First-principles data

[GW (G₀W₀@PBEsol)] cubic BAs, at 6 GPa: calculated Eg^dir = 4.163 eV [expt.: BAs (F-43m) at ambient pressure: smallest direct gap = 4.12 eV (298 K, ellipsometry)]
[BLYP] WTiN (Pmn21): atomic volume = 12.7 Å^3/atom